DFT results

Compound; Theory; Remark; Result
ZnSnO3(11-20) on SrNb2O6(010); r²SCAN+rVV10; -; "work of separation per unit area 1.63 J m-2; minimum atom–atom distance between film and substrate 1.93 Å; interface dipole potential step ΔV 0.830 eV"
Pa-3 PdSb2(100) on R-3m NaInSe2(10-14); r²SCAN+rVV10; this method failed a lab check: work of separation; work of separation per unit area 0.414 J m-2
MoSi2(001) on Li2O(111), coincidence cell 2; r²SCAN+rVV10; this method failed a lab check: work of separation; work of separation per unit area 0.766 J m-2
Cmcm BaPdS2(010) on P63/mmc BN(0001); r²SCAN+rVV10; -; "work of separation per unit area 0.360 J m-2; minimum atom–atom distance between film and substrate 3.15 Å; interface dipole potential step ΔV 0.167 eV"
bilayer SnSe; r²SCAN+rVV10; -; "separation energy per unit area 0.501 J m-2; shear stiffness per unit area 36.8 GPa/nm; vertical gap between the layers' outermost atomic centres 2.77 Å"
δ-NbN(100) on Mg2SiO4(100); r²SCAN+rVV10; this method failed a lab check: work of separation; work of separation per unit area 1.37 J m-2
Ti3InN(100) on cubic TaN(100); r²SCAN+rVV10; -; "work of separation per unit area 3.42 J m-2; minimum atom–atom distance between film and substrate 1.98 Å; work function difference (Ti3InN minus TaN) 0.505 eV"
P63/mmc Zn(0001) on Fm-3m Pd(111); r²SCAN+rVV10; -; "work of separation per unit area 3.32 J m-2; minimum atom–atom distance between film and substrate 2.42 Å; work function difference (Zn minus Pd) -1.03 eV"
I41/amd TiO2(112) on P-1 HfZrO4(001) [baddeleyite (001)]; r²SCAN+rVV10; -; "work of separation per unit area 2.33 J m-2; minimum atom–atom distance between film and substrate 1.92 Å; interface dipole potential step ΔV 0.399 eV"
Pt(001) in contact with paratellurite-structured TeO2(100); r²SCAN+rVV10; this method failed a lab check: a work of adhesion's change between two substrates; "interface separation energy 0.910 J m-2; W_ad (capped at 2γ_metal) 0.915 J m-2; Young's contact angle 129 °"
Pna21 BeSiN2(100) on Fm-3m CoO(100); r²SCAN+rVV10; -; "work of separation per unit area 2.26 J m-2; minimum atom–atom distance between film and substrate 1.66 Å; interface dipole potential step ΔV 1.29 eV"
P63/mmc Zn(0001) on P-3m1 BaMg2As2(0001); r²SCAN+rVV10; this method failed a lab check: work of separation; work of separation per unit area 1.02 J m-2
tetragonal ZrO2(001) on Sc4C3(100); r²SCAN+rVV10; -; "work of separation per unit area 1.84 J m-2; minimum atom–atom distance between film and substrate 2.00 Å; interface dipole potential step ΔV 1.29 eV"
Mg3Sb2(0001) on CaI2(0001); r²SCAN+rVV10; -; "work of separation per unit area 0.239 J m-2; minimum atom–atom distance between film and substrate 3.22 Å; interface dipole potential step ΔV 0.609 eV"
Fm-3m NiSi2(111) on P6/mmm BaAg5(0001); r²SCAN+rVV10; -; "work of separation per unit area 1.96 J m-2; minimum atom–atom distance between film and substrate 2.50 Å; work function difference (NiSi2 minus BaAg5) 0.524 eV"
As2Te3(100) on orthorhombic BaTiO3(100); r²SCAN+rVV10; -; "work of separation per unit area 0.309 J m-2; minimum atom–atom distance between film and substrate 2.86 Å; interface dipole potential step ΔV -0.542 eV"
TaP(103) on KSmS2(10-14), coincidence cell 2; r²SCAN+rVV10; this method failed a lab check: work of separation; work of separation per unit area 0.621 J m-2
F-43m CdTe(110) on F-43m ScPdSb(110); r²SCAN+rVV10; -; "work of separation per unit area 1.47 J m-2; minimum atom–atom distance between film and substrate 2.77 Å; interface dipole potential step ΔV -0.140 eV"
Fe2O3(01-12) on hexagonal MoS2(0001); r²SCAN+rVV10; -; "work of separation per unit area 0.465 J m-2; minimum atom–atom distance between film and substrate 2.89 Å; interface dipole potential step ΔV 0.277 eV"
Co2B(110) on Sr(10-10); r²SCAN+rVV10; -; "work of separation per unit area 2.97 J m-2; minimum atom–atom distance between film and substrate 3.07 Å; work function difference (Co2B minus Sr) 2.11 eV"
Rh(001) in contact with orthorhombic perovskite-structured LaScO3(001); r²SCAN+rVV10; this method failed a lab check: a work of adhesion's change between two substrates; "interface separation energy 1.82 J m-2; W_ad (capped at 2γ_metal) 1.82 J m-2; Young's contact angle 114 °"
TiN(100) on Cs2ZrCl6(100); r²SCAN+rVV10; this method failed a lab check: work of separation; work of separation per unit area 0.210 J m-2
Ca2ZnN2(001) on YN(100); r²SCAN+rVV10; -; "work of separation per unit area 2.20 J m-2; minimum atom–atom distance between film and substrate 2.39 Å; interface dipole potential step ΔV -1.87 eV"
Ibam SiSe2(100) on P42/m La2Pd2O5(110); r²SCAN+rVV10; -; "work of separation per unit area 0.490 J m-2; minimum atom–atom distance between film and substrate 2.99 Å; interface dipole potential step ΔV 1.38 eV"